Computed values

## HgZn2Te3 (Imm2)
HSE results
calculated electronic band gap: 1.33 eV

## Si2Ge3C (Imm2), +0.75% shear strain between [010] and [100]
MACE-MPA-0 (machine-learned potential) results
E_strained − E_unstrained: 0.078 meV per atom
shearing stress (τ): 0.182 GPa